{"formula": "La2CuGa4Al3", "sg": "C222", "case": "Sn substituting for Ga (site 2 of 3), 1 in 12", "xc": "r2SCAN+SOC", "density of states within about 0.4 eV of the Fermi energy [states/eV per atom]": 0.300}